Calculated properties

B2 TiOs (Pm-3m), (110) surface by RPBE (remark: on (110), with the saddle 0.02 eV below the gas) -> RPBE activation energy for O$_2$ dissociation from the gas phase 0.00 eV